DFT results

Calculations on a Cr<sub>Si</sub> center in cubic Fe<sub>3</sub>Si [No. 225] (1 in 8) with rev-vdW-DF2 (remark: doubtful) yield a N(E) within ~0.4 eV of E<sub>F</sub> of 0.932 states/eV per atom, an electron spin polarization in an energy window around E<sub>F</sub> of 4.40 %, a cell spin magnetic moment of 39.59 μ_B and a maximum spin magnetic moment on a single atom of 2.539 μ_B.
With DFT (r2SCAN), we obtain for a monoclinic Sr<sub>4</sub>RhPt(001) slab [No. 15] (11.1 Å film) a calculated band gap of 0.00 eV.